Calculated properties

amorphous Ga-Zn oxide (Ga:Zn = 5:1), O atom (bonded to 2 Ga and 1 Zn; 3.60 Å from the defect) at interstitial H (charge +1; as a hydroxyl; nearest metals Ga at 2.4 Å, Ga at 2.4 Å, Ga at 2.8 Å, Ga at 3.0 Å and Ga at 3.1 Å) by DFT (r2SCAN) (remark: not checked against measurements; a learned potential made the glass; without the cell's charged background, about 0.2 eV higher per unit of positive charge; with the core hole its sign may differ) -> initial-state chemical shift of the O 1s binding energy from its mean in the defect-free film -0.13 eV, initial-state oxygen 1s core-electron binding energy minus that of the same atom without the defect 0.26 eV
a-Ga2O3, O atom (bonded to 3 Ga; 2.56 Å from the defect) (the higher in shift of 2 such) at an O vacancy holding one H (charge +1; as H on metal; the missing O was bonded to 3 Ga; nearest metals Ga at 1.7 Å, Ga at 2.1 Å, Ga at 2.3 Å, Ga at 3.3 Å and Ga at 3.3 Å) by DFT (r2SCAN) (remark: not checked against measurements; a learned potential made the glass; without the cell's charged background, about 0.2 eV higher per unit of positive charge; with the core hole its sign may differ) -> initial-state chemical shift of the O 1s binding energy from its mean in the defect-free film 0.09 eV, initial-state oxygen 1s core-electron binding energy minus that of the same atom without the defect -0.28 eV
amorphous indium gallium zinc oxide with an atomic ratio of In:Ga:Zn = 1:4:1, O atom (bonded to 1 In and 3 Ga; 3.22 Å from the defect) at interstitial H (charge -1; as a hydroxyl; nearest metals Ga at 2.5 Å, Ga at 2.5 Å, Ga at 2.7 Å, Ga at 2.9 Å and Zn at 2.9 Å) by DFT (r2SCAN) (remark: not checked against measurements; a learned potential made the glass; metals trap two of the electrons, and in HSE06 such forms are almost never as stable as charge +1; includes a lasting rearrangement of the glass; without the cell's charged background, about 0.2 eV higher per unit of positive charge; with the core hole its sign may differ) -> initial-state chemical shift of the O 1s binding energy from its mean in the defect-free film -0.21 eV, initial-state oxygen 1s core-electron binding energy minus that of the same atom without the defect -0.71 eV
amorphous indium gallium zinc oxide with an atomic ratio of In:Ga:Zn = 1:3:6, O atom (bonded to 1 In, 1 Ga and 2 Zn; 3.26 Å from the defect) at interstitial H (charge -1; as a hydroxyl; nearest metals Zn at 2.6 Å, Zn at 2.6 Å, Zn at 2.6 Å, Ga at 2.6 Å and Zn at 2.8 Å) by DFT (r2SCAN) (remark: not checked against measurements; a learned potential made the glass; it may ionize in a larger cell; metals trap two of the electrons, and in HSE06 such forms are almost never as stable as charge +1; includes a lasting rearrangement of the glass; without the cell's charged background, about 0.2 eV higher per unit of positive charge; with the core hole its sign may differ) -> initial-state chemical shift of the O 1s binding energy from its mean in the defect-free film 0.02 eV, initial-state oxygen 1s core-electron binding energy minus that of the same atom without the defect -0.26 eV
a-InGaZnO4 model prepared by cooling at 3 K/ps, O vacancy holding one H (charge +1) by DFT (r2SCAN) (remark: not checked against measurements; a learned potential made the glass; without the cell's charged background, about 0.2 eV higher per unit of positive charge; with the core hole its sign may differ; some sites include a lasting rearrangement of the glass) -> initial-state O 1s binding energy shift (averaged over O atoms within 4 Å of the defect, relative to the same atoms in the defect-free structure, mean of 24 sites) 0.09 eV, defect-induced change in the average initial-state 1s binding energy of the same oxygen atoms within 4 Å of the defect (minimum across 24 sites) -0.07 eV, defect-induced change in the average initial-state 1s binding energy of the same oxygen atoms within 4 Å of the defect (maximum across 24 sites) 0.27 eV
amorphous In-Ga-Zn oxide (In:Ga:Zn = 3:2:1), O atom (bonded to 3 In and 1 Zn; 2.83 Å from the defect) at interstitial H (charge -1; as a hydroxyl; nearest metals Ga at 2.3 Å, In at 2.5 Å, Ga at 2.5 Å, In at 2.6 Å and In at 2.9 Å) by DFT (r2SCAN) (remark: not checked against measurements; a learned potential made the glass; metals trap two of the electrons, and in HSE06 such forms are almost never as stable as charge +1; includes a lasting rearrangement of the glass; without the cell's charged background, about 0.2 eV higher per unit of positive charge; with the core hole its sign may differ) -> initial-state chemical shift of the O 1s binding energy from its mean in the defect-free film 0.32 eV, initial-state oxygen 1s core-electron binding energy minus that of the same atom without the defect 0.07 eV
amorphous indium gallium zinc oxide with an atomic ratio of In:Ga:Zn = 2:1:3, O atom (bonded to 2 In and 2 Zn; 2.46 Å from the defect) at an O vacancy with one H 2.2 Å away (charge -1; as H on metal; the missing O was bonded to 1 Ga and 2 Zn; the metals nearest to the vacant site are In at 1.6 Å, In at 1.8 Å, Ga at 2.5 Å, Zn at 2.6 Å and Zn at 3.2 Å) by DFT (r2SCAN) (remark: not checked against measurements; a learned potential made the glass; the structure isn't a minimum in HSE06; metals trap two of the electrons, and in HSE06 such forms are almost never as stable as charge +1; includes a lasting rearrangement of the glass; without the cell's charged background, about 0.2 eV higher per unit of positive charge; with the core hole its sign may differ) -> initial-state chemical shift of the O 1s binding energy from its mean in the defect-free film 0.30 eV, initial-state oxygen 1s core-electron binding energy minus that of the same atom without the defect -0.06 eV
amorphous indium gallium zinc oxide with an atomic ratio of In:Ga:Zn = 4:1:1, O atom (bonded to 3 In, 1 Ga and 1 Zn; to 3 In and 1 Ga without the defect; 2.82 Å from the defect) at an O vacancy holding one H (charge -1; as H on metal; the missing O was bonded to 3 In and 1 Zn; nearest metals In at 1.9 Å, Zn at 2.2 Å, In at 2.3 Å, In at 2.5 Å and Ga at 3.2 Å) by DFT (r2SCAN) (remark: not checked against measurements; a learned potential made the glass; it may ionize in a larger cell; metals trap two of the electrons, and in HSE06 such forms are almost never as stable as charge +1; without the cell's charged background, about 0.2 eV higher per unit of positive charge; with the core hole its sign may differ) -> initial-state chemical shift of the O 1s binding energy from its mean in the defect-free film -0.24 eV, initial-state oxygen 1s core-electron binding energy minus that of the same atom without the defect 0.10 eV
a-Ga-Zn-O (cation ratio Ga:Zn = 2:1), O atom (bonded to 3 Ga and 1 Zn; to 2 Ga and 1 Zn without the defect; 3.30 Å from the defect) at interstitial H (charge -1; as H on metal; nearest metals Zn at 1.6 Å, Ga at 1.9 Å, Ga at 2.9 Å, Ga at 2.9 Å and Ga at 3.0 Å) by DFT (r2SCAN) (remark: not checked against measurements; a learned potential made the glass; usually not the lowest form at this charge; without the cell's charged background, about 0.2 eV higher per unit of positive charge; with the core hole its sign may differ) -> initial-state chemical shift of the O 1s binding energy from its mean in the defect-free film -0.24 eV, initial-state oxygen 1s core-electron binding energy minus that of the same atom without the defect 0.05 eV
a-Ga-Zn-O (cation ratio Ga:Zn = 1:1), O atom (bonded to 2 Ga and 1 Zn; 2.93 Å from the defect) at an O vacancy holding one H (charge +1; as H on metal; the missing O was bonded to 1 Ga and 3 Zn; nearest metals Zn at 2.0 Å, Zn at 2.0 Å, Ga at 2.1 Å, Zn at 2.1 Å and Ga at 3.2 Å) by DFT (r2SCAN) (remark: not checked against measurements; a learned potential made the glass; without the cell's charged background, about 0.2 eV higher per unit of positive charge; with the core hole its sign may differ) -> initial-state chemical shift of the O 1s binding energy from its mean in the defect-free film 0.20 eV, initial-state oxygen 1s core-electron binding energy minus that of the same atom without the defect -0.04 eV
amorphous In-Ga oxide (In:Ga = 1:5), O atom (bonded to 1 In and 2 Ga; 3.24 Å from the defect) at an O vacancy holding two H (charge 0; as two H on metals; the missing O was bonded to 3 Ga; nearest metals Ga at 1.9 Å, Ga at 1.9 Å, Ga at 2.1 Å, Ga at 3.1 Å and Ga at 3.6 Å) by DFT (r2SCAN) (remark: not checked against measurements; a learned potential made the glass; with the core hole its sign may differ) -> initial-state chemical shift of the O 1s binding energy from its mean in the defect-free film -0.28 eV, initial-state oxygen 1s core-electron binding energy minus that of the same atom without the defect 0.07 eV
amorphous indium gallium zinc oxide with an atomic ratio of In:Ga:Zn = 1:2:1, O atom (bonded to 2 In, 1 Ga and 1 Zn; to 2 In and 2 Ga without the defect; 3.01 Å from the defect) at an O vacancy holding two H (charge +2; as one H on metal and a hydroxyl; the missing O was bonded to 1 In, 1 Ga and 1 Zn; nearest metals Zn at 1.9 Å, Ga at 2.1 Å, In at 2.9 Å, Ga at 3.3 Å and Ga at 3.3 Å) by DFT (r2SCAN) (remark: not checked against measurements; a learned potential made the glass; without the cell's charged background, about 0.2 eV higher per unit of positive charge; with the core hole its sign may differ) -> initial-state chemical shift of the O 1s binding energy from its mean in the defect-free film -0.33 eV, initial-state oxygen 1s core-electron binding energy minus that of the same atom without the defect -0.53 eV
amorphous In-Ga-Zn oxide (In:Ga:Zn = 3:1:1), O atom (bonded to 1 In, 1 Ga and 1 Zn; 3.32 Å from the defect) at an O vacancy with one H 3.4 Å away (charge -1; as H on metal; the missing O was bonded to 2 In, 1 Ga and 1 Zn; the metals nearest to the vacant site are In at 1.9 Å, In at 1.9 Å, In at 2.5 Å, Zn at 2.5 Å and Ga at 3.3 Å) by DFT (r2SCAN) (remark: not checked against measurements; a learned potential made the glass; metals trap two of the electrons, and in HSE06 such forms are almost never as stable as charge +1; without the cell's charged background, about 0.2 eV higher per unit of positive charge; with the core hole its sign may differ) -> initial-state chemical shift of the O 1s binding energy from its mean in the defect-free film 0.15 eV, initial-state oxygen 1s core-electron binding energy minus that of the same atom without the defect -0.17 eV
amorphous indium gallium zinc oxide with an atomic ratio of In:Ga:Zn = 2:3:1, O atom (bonded to 2 In, 1 Ga and 1 Zn; 2.71 Å from the defect) at an O vacancy (charge 0; the missing O was bonded to 1 In, 1 Ga and 1 Zn; nearest metals In at 1.8 Å, Ga at 2.0 Å, Zn at 2.2 Å, In at 3.3 Å and In at 3.5 Å) by DFT (r2SCAN) (remark: not checked against measurements; a learned potential made the glass; includes a lasting rearrangement of the glass; with the core hole its sign may differ) -> initial-state chemical shift of the O 1s binding energy from its mean in the defect-free film -0.22 eV, initial-state oxygen 1s core-electron binding energy minus that of the same atom without the defect 0.16 eV
a-In-Zn-O (cation ratio In:Zn = 1:1), O atom (bonded to 4 In; 3.23 Å from the defect) at interstitial H (charge -1; as a hydroxyl; nearest metals Zn at 2.5 Å, In at 2.6 Å, In at 2.8 Å, Zn at 2.8 Å and In at 3.5 Å) by DFT (r2SCAN) (remark: not checked against measurements; a learned potential made the glass; it may ionize in a larger cell; metals trap two of the electrons, and in HSE06 such forms are almost never as stable as charge +1; includes a lasting rearrangement of the glass; without the cell's charged background, about 0.2 eV higher per unit of positive charge; with the core hole its sign may differ) -> initial-state chemical shift of the O 1s binding energy from its mean in the defect-free film 0.35 eV, initial-state oxygen 1s core-electron binding energy minus that of the same atom without the defect 0.22 eV
a-In-Zn-O (cation ratio In:Zn = 2:1), O atom (bonded to 4 In; 2.82 Å from the defect) at an O vacancy with one H 3.1 Å away (charge -1; as H on metal; the missing O was bonded to 3 In; the metals nearest to the vacant site are In at 1.5 Å, In at 2.1 Å, In at 2.4 Å, Zn at 2.4 Å and In at 3.6 Å) by DFT (r2SCAN) (remark: not checked against measurements; a learned potential made the glass; it may ionize in a larger cell; metals trap two of the electrons, and in HSE06 such forms are almost never as stable as charge +1; includes a lasting rearrangement of the glass; without the cell's charged background, about 0.2 eV higher per unit of positive charge; with the core hole its sign may differ) -> initial-state chemical shift of the O 1s binding energy from its mean in the defect-free film -0.27 eV, initial-state oxygen 1s core-electron binding energy minus that of the same atom without the defect -0.40 eV
a-In-Ga-O (cation ratio In:Ga = 1:2), O atom (of a hydroxyl; neighbours Ga at 2.01 Å (which has 5 O), In at 2.20 Å (6 O); H at 0.973 Å; 0.97 Å from the defect) at interstitial H (charge -1; as a hydroxyl; nearest metals Ga at 2.4 Å, Ga at 2.6 Å, In at 2.7 Å, Ga at 2.9 Å and In at 2.9 Å) by DFT (r2SCAN) (remark: not checked against measurements; a learned potential made the glass; metals trap two of the electrons, and in HSE06 such forms are almost never as stable as charge +1; includes a lasting rearrangement of the glass; without the cell's charged background, about 0.2 eV higher per unit of positive charge; with the core hole its sign may differ) -> initial-state chemical shift of the O 1s binding energy from its mean in the defect-free film 0.45 eV, initial-state oxygen 1s core-electron binding energy minus that of the same atom without the defect 0.87 eV
a-Ga-Zn-O (cation ratio Ga:Zn = 1:5), O atom (bonded to 1 Ga and 3 Zn; 2.90 Å from the defect) at interstitial H (charge -1; as H on metal; nearest metals Zn at 1.7 Å, Zn at 1.8 Å, Zn at 2.8 Å, Zn at 3.3 Å and Zn at 3.4 Å) by DFT (r2SCAN) (remark: not checked against measurements; a learned potential made the glass; usually not the lowest form at this charge; without the cell's charged background, about 0.2 eV higher per unit of positive charge; with the core hole its sign may differ) -> initial-state chemical shift of the O 1s binding energy from its mean in the defect-free film 0.14 eV, initial-state oxygen 1s core-electron binding energy minus that of the same atom without the defect -0.21 eV
amorphous indium gallium zinc oxide with an atomic ratio of In:Ga:Zn = 1:3:2, O atom (of a hydroxyl; neighbours Ga at 1.83 Å (which has 4 O), Zn at 1.92 Å (4 O); H at 0.981 Å; 0.98 Å from the defect) at interstitial H (charge +1; as a hydroxyl; nearest metals Ga at 2.4 Å, Zn at 2.6 Å, Ga at 2.7 Å, Ga at 2.9 Å and Zn at 3.0 Å) by DFT (r2SCAN) (remark: not checked against measurements; a learned potential made the glass; without the cell's charged background, about 0.2 eV higher per unit of positive charge; with the core hole its sign may differ) -> initial-state chemical shift of the O 1s binding energy from its mean in the defect-free film 0.96 eV, initial-state oxygen 1s core-electron binding energy minus that of the same atom without the defect 1.11 eV
a-In-Ga-O (cation ratio In:Ga = 2:1), O atom (bonded to 1 In and 2 Ga; 3.55 Å from the defect) at interstitial H (charge -1; as a hydroxyl; nearest metals Ga at 2.4 Å, In at 2.5 Å, In at 2.6 Å, In at 2.6 Å and In at 2.9 Å) by DFT (r2SCAN) (remark: not checked against measurements; a learned potential made the glass; it may ionize in a larger cell; metals trap two of the electrons, and in HSE06 such forms are almost never as stable as charge +1; without the cell's charged background, about 0.2 eV higher per unit of positive charge; with the core hole its sign may differ) -> initial-state chemical shift of the O 1s binding energy from its mean in the defect-free film 0.03 eV, initial-state oxygen 1s core-electron binding energy minus that of the same atom without the defect 0.20 eV
amorphous indium gallium zinc oxide with an atomic ratio of In:Ga:Zn = 5:1:6, O atom (bonded to 1 In and 3 Zn; 3.44 Å from the defect) at an O vacancy (charge 0; the missing O was bonded to 2 In and 1 Ga; nearest metals In at 1.6 Å, Ga at 1.7 Å, In at 2.4 Å, Zn at 3.3 Å and In at 3.6 Å) by DFT (r2SCAN) (remark: not checked against measurements; a learned potential made the glass; it may ionize in a larger cell; with the core hole its sign may differ) -> initial-state chemical shift of the O 1s binding energy from its mean in the defect-free film 0.02 eV, initial-state oxygen 1s core-electron binding energy minus that of the same atom without the defect -0.28 eV
amorphous In-Ga-Zn oxide (In:Ga:Zn = 2:1:1), O atom (bonded to 4 In; 3.55 Å from the defect) at an O vacancy with one H 2.3 Å away (charge -1; as H on metal; the missing O was bonded to 1 In and 2 Ga; the metals nearest to the vacant site are Ga at 1.7 Å, In at 1.7 Å, Ga at 2.2 Å, Zn at 3.2 Å and In at 3.2 Å) by DFT (r2SCAN) (remark: not checked against measurements; a learned potential made the glass; it may ionize in a larger cell; metals trap two of the electrons, and in HSE06 such forms are almost never as stable as charge +1; without the cell's charged background, about 0.2 eV higher per unit of positive charge; with the core hole its sign may differ) -> initial-state chemical shift of the O 1s binding energy from its mean in the defect-free film 0.18 eV, initial-state oxygen 1s core-electron binding energy minus that of the same atom without the defect 0.10 eV
a-In-Zn-O (cation ratio In:Zn = 5:1), O atom (bonded to 2 In and 2 Zn; 2.86 Å from the defect) at an O vacancy holding one H (charge -1; as H on metal; the missing O was bonded to 4 In; nearest metals In at 1.7 Å, In at 2.4 Å, In at 2.4 Å, In at 2.8 Å and Zn at 3.4 Å) by DFT (r2SCAN) (remark: not checked against measurements; a learned potential made the glass; metals trap two of the electrons, and in HSE06 such forms are almost never as stable as charge +1; without the cell's charged background, about 0.2 eV higher per unit of positive charge; with the core hole its sign may differ) -> initial-state chemical shift of the O 1s binding energy from its mean in the defect-free film -0.40 eV, initial-state oxygen 1s core-electron binding energy minus that of the same atom without the defect -0.28 eV
amorphous indium gallium zinc oxide with an atomic ratio of In:Ga:Zn = 2:1:2, O atom (bonded to 1 In and 2 Ga; 2.79 Å from the defect) at interstitial H (charge -1; as H on metal; nearest metals Zn at 1.7 Å, Ga at 2.0 Å, Zn at 2.0 Å, Ga at 3.1 Å and Zn at 3.2 Å) by DFT (r2SCAN) (remark: not checked against measurements; a learned potential made the glass; usually not the lowest form at this charge; without the cell's charged background, about 0.2 eV higher per unit of positive charge; with the core hole its sign may differ) -> initial-state chemical shift of the O 1s binding energy from its mean in the defect-free film 0.10 eV, initial-state oxygen 1s core-electron binding energy minus that of the same atom without the defect -0.31 eV
a-In-Ga-O (cation ratio In:Ga = 1:1), O atom (bonded to 1 In and 2 Ga; 2.57 Å from the defect) at an O vacancy holding one H (charge -1; as H on metal; the missing O was bonded to 3 In and 1 Ga; nearest metals In at 1.6 Å, Ga at 1.7 Å, In at 2.4 Å, In at 2.4 Å and Ga at 3.6 Å) by DFT (r2SCAN) (remark: not checked against measurements; a learned potential made the glass; metals trap two of the electrons, and in HSE06 such forms are almost never as stable as charge +1; without the cell's charged background, about 0.2 eV higher per unit of positive charge; with the core hole its sign may differ) -> initial-state chemical shift of the O 1s binding energy from its mean in the defect-free film 0.24 eV, initial-state oxygen 1s core-electron binding energy minus that of the same atom without the defect -0.16 eV
a-In-Zn-O (cation ratio In:Zn = 1:5), O atom (bonded to 1 In and 3 Zn; 3.56 Å from the defect) at an O vacancy holding one H (charge +1; as H on metal; the missing O was bonded to 2 In and 2 Zn; nearest metals Zn at 2.0 Å, Zn at 2.0 Å, In at 2.2 Å, In at 2.9 Å and Zn at 3.2 Å) by DFT (r2SCAN) (remark: not checked against measurements; a learned potential made the glass; without the cell's charged background, about 0.2 eV higher per unit of positive charge; with the core hole its sign may differ) -> initial-state chemical shift of the O 1s binding energy from its mean in the defect-free film 0.03 eV, initial-state oxygen 1s core-electron binding energy minus that of the same atom without the defect 0.01 eV
a-Ga-Zn-O (cation ratio Ga:Zn = 1:2), O atom (bonded to 2 Ga and 2 Zn; to 1 Ga and 2 Zn without the defect; 2.50 Å from the defect) at an O vacancy (charge 0; the missing O was bonded to 2 Ga and 1 Zn; nearest metals Zn at 1.5 Å, Ga at 1.9 Å, Ga at 2.4 Å, Zn at 3.2 Å and Zn at 3.4 Å) by DFT (r2SCAN) (remark: not checked against measurements; a learned potential made the glass; with the core hole its sign may differ) -> initial-state chemical shift of the O 1s binding energy from its mean in the defect-free film 0.32 eV, initial-state oxygen 1s core-electron binding energy minus that of the same atom without the defect 0.35 eV